## MoReS₄ [Pmma]
LDA (VWN) results
calculated band gap: 0.00 eV

## cubic BaO₃Sn [Pm3̄m]
HSE results
calculated band gap: 2.37 eV
observed: band gap = 2.99 eV (cubic perovskite, single crystal, 297 K, indirect, optical transmission)

## AgBr₆InK₂ [Fm3̄m]
GGA-PBEsol results
calculated band gap: 0.00 eV

## NaSbZn (100) surface [P4/nmm], 11.2 Å slab
GGA-PBE results
calculated band gap: 0.00 eV

## LiMg₂ (101̄0) surface [P3̄m1], 8.2 Å slab
GGA-PBEsol results
calculated band gap: 0.00 eV

## BiSbTe₃ [P2/m]
r2SCAN+D3(BJ) results
calculated band gap: 0.47 eV

## HfZrO4 [P21/m]
GGA-PBE results
calculated band gap: 4.32 eV

## GeSiO4 [P21/c], (001) surface, 9.4 Å film
vdW-DF-cx results
calculated band gap: 2.47 eV

## AsGa₃PSb (100) surface [Imm2], 6.2 Å slab
GGA-PBE results
calculated band gap: 0.00 eV

## ordered Hg₀.₄Zn₀.₆S₀.₈Se₀.₂ (010) surface [Imm2], 7.9 Å slab
HSE results
calculated band gap: 1.90 eV

## NbTi₃ (100) surface [I4/mmm], 8.0 Å slab
GGA-PBEsol results
calculated band gap: 0.00 eV
observed: bulk NbTi3 (phase not stated): band gap = 0 eV (a metal, no gap)

## AgNbO₃ [P4/mbm]
HSE results
calculated band gap: 2.02 eV
observed: AgNbO3 (phase not stated): band gap = 2.9 eV

## zinc-blende GaP (110) surface, 9.6 Å slab
HSE06@PBE results
calculated band gap: 1.58 eV
observed: bulk GaP (cubic, F-43m): band gap = 2.26 eV (300 K)

## B₄N₃P [Cm]
HSE06@PBE results
calculated band gap: 2.17 eV

## SnPt2S6 [P-31m], sheet, 2 layers
HSE06@PBE results
calculated band gap: 2.44 eV

## rock-salt HfC [Fm-3m], (001) surface, 14.0 Å film
PBE+SOC results
calculated band gap: 0.00 eV

## N₃Sc₂V (101̄0) surface [P3̄m1], 8.0 Å slab
GGA-PBE results
calculated band gap: 0.00 eV

## monoclinic Ga₂O₃ (100) surface, 12.1 Å slab
HSE06@PBE results
calculated band gap: 3.65 eV
observed: bulk Ga2O3 (β, C2/m): optical gap = 4.7 eV (single crystal, (100) face, UV transmission)

## HfSeS [Cm]
PBE+D3(BJ) results
calculated band gap: 0.54 eV

## ordered MgBr₀.₅Cl₁.₅ [C2/m]
HSE results
calculated band gap: 6.49 eV

## Si2CN4 [Aea2], (100) surface, 8.3 Å film
PBE0@PBE results
calculated band gap: 5.76 eV

## Cd3SSeTe [Imm2], (100) surface, 6.6 Å film
GGA-PBEsol results
calculated band gap: 1.17 eV

## AgAuNb₂Sc₂ [Cm]
r²SCAN results
calculated band gap: 0.00 eV

## Al₂As₃Ga (112̄0) surface [P3m1], 8.0 Å slab
GGA-PBEsol results
calculated band gap: 1.01 eV